## InGaZnO4 (amorphous, low density, 5.53 g/cm³), In atom (bonded to 5 O; to 6 O without the defect; 2.47 Å from the defect) at an O vacancy (charge 0; the missing O was bonded to 2 In and 1 Ga; nearest metals In at 1.5 Å, Ga at 1.7 Å, In at 2.5 Å, Zn at 3.2 Å and In at 3.5 Å)
HSE06 on r²SCAN geometries results
remark: such values missed their lab check, which had only other elements; a learned potential made the glass
¹¹⁵In quadrupolar coupling constant C_Q: 181 MHz